Calculated properties

Compound, Space group, Method, Density of states within about 0.2 eV of the Fermi energy [states/eV per atom], Mean carrier speed at the Fermi energy [10⁵ m/s], Hill-averaged shear modulus GH [GPa], Hill Young's modulus EH [GPa], c11 [GPa], c12 [GPa]
AuPd2, I4/mmm, PBEsol, 1.366, 2.993, 46.55, 129.3, 277.3, 130.0